Simulation summary

LAK run on Mg4SiGe (P4/mmm), neutral Ge vacancy, 24-atom cell (remark: doubtful: the moment doesn't fit the electron count, so bands are partly filled on this k-mesh) finished: calculated gap between filled and empty levels = 0.000 eV
PBEsol run on bismuth oxyselenide (Bi2O2Se) (I4/mmm), neutral selenium vacancy defect, 25 atoms/cell finished: calculated gap between filled and empty levels = 0.000 eV
PBE run on CdHgSSe (P3m1), neutral Cd vacancy, 36-atom cell finished: calculated gap between filled and empty levels = 0.000 eV, calculated widest gap near the Fermi level = 0.346 eV
HSE06 run on MoWSSe3 (P3m1), neutral tungsten vacancy defect, 24 atoms/cell (remark: doubtful: the moment doesn't fit the electron count, so bands are partly filled on this k-mesh) finished: calculated gap between filled and empty levels = 0.000 eV, net spin moment of the cell = 1.5 μB, largest spin moment on one atom = 0.125 μB
PBEsol run on GeSi3 (P3m1), phosphorus-on-silicon substitution (site 6 of 9), x_P = 2.78% (remark: doubtful: the moment doesn't fit the electron count, so bands are partly filled on this k-mesh) finished: calculated gap between filled and empty levels = 0.000 eV
GFN1-xTB (tight binding) run on SiGe7 (P-42m), neutral silicon vacancy defect, (001)-oriented, in-plane biaxial strain of -1.5%, supercell size 32 atoms finished: calculated gap between filled and empty levels = 0.000 eV
PBEsol run on wurtzite indium phosphide (P6_3mc), neutral phosphorus self-interstitial, 36 atoms/cell (remark: doubtful: the moment doesn't fit the electron count, so bands are partly filled on this k-mesh) finished: calculated gap between filled and empty levels = 0.000 eV
PBE run on Ge2Si5 (Cm), neutral germanium vacancy defect (site 4 of 4), 42 atoms/cell finished: calculated gap between filled and empty levels = 0.000 eV
HSE06@PBE run on β-lithium phosphate, fluorine-on-oxygen substitution (site 2 of 3), site fraction 1/16 finished: calculated gap between filled and empty levels = 2.776 eV, net spin moment of the cell = 1 μB, largest spin moment on one atom = 0.272 μB
AM05 run on Sn2GeSi5 (Cm), neutral Sn vacancy (site 3 of 4), 48-atom cell finished: calculated gap between filled and empty levels = 0.000 eV
r²SCAN0 run on BiSbSe2Te (R3m), titanium-on-bismuth substitution, site fraction 1/7 finished: calculated gap between filled and empty levels = 1.178 eV, net spin moment of the cell = 1 μB, largest spin moment on one atom = 0.048 μB
PBEsol run on In4Ga2P3As3 (Cm), neutral As vacancy (next to 3 Ga and 1 In), 36-atom cell finished: calculated gap between filled and empty levels = 0.000 eV